Calculated properties

HSE06, with a core hole run on rhombohedral CsW6Sb2O26N in R3, rhombohedral, element: O finished: difference between the highest and lowest site-resolved oxygen 1s binding energies in HSE06 = 7.99 eV
HSE06, with a core hole run on delafossite CuLaO2 in R-3m, rhombohedral, element: O finished: difference between the highest and lowest site-resolved oxygen 1s binding energies in HSE06 = 0.00 eV